DFT results

a wurtzite-phase Al0.67Sc0.33N(0001) layer between two aluminum (111) contacts held at the same potential (8 cation planes thick, ordered alloy with zigzag chains of the rarer cation, fcc Al strained to fit the film, abrupt single-domain model, with 1/3 N removed and 1/3 O added for each outermost cation at its top interface, polarized away from the top interface) was studied in r2SCAN+rVV10 (remark: not checked against measurements), where its internal electric field along the film normal (positive along the polarization) equals 1.5 MV/cm.